First-principles data

* bismuth copper oxide (BiCuO2) in Immm, no. 71: HSE06 hybrid DFT theoretical band gap 1.64 eV
* intermetallic ScZrPdCu in F-43m, no. 216: r2SCAN meta-GGA wavelength (dip in reflectance) 430 nm, reflectance (dip in reflectance) 30 %